Calculated properties

Crystal, Symmetry, Case, Theory, Surface energy per unit area [J/m^2]
Si2Y3, P4/mbm, (111) face, DFT (r2SCAN), 1.26